First-principles data

r2SCAN+rVV10 gives a (10-10) slab in vacuum with 6 cation layers cleaved from bulk wurtzite ZnO (space group P6_3mc) (clean surface) (remark: not checked against measurements) a σ_surf along the 3.23 Å cell vector (tension-positive convention) of -1.49 N/m, a surface stress ⊥ 3.23 Å cell edge (+ tensile, − compressive) of -1.17 N/m and an abs. shear surface stress (along the 3.23 Å cell axis) of 0.00 N/m.